Calculated properties

HfSSe$_3$Ti in P3m1
functional: rVV10
lowest Γ-point phonon frequency excluding acoustic modes (imaginary reported as negative): 24.90 cm⁻¹

S$_2$SeY$_2$ in Immm
functional: AM05
calculated E$_g$: 1.81 eV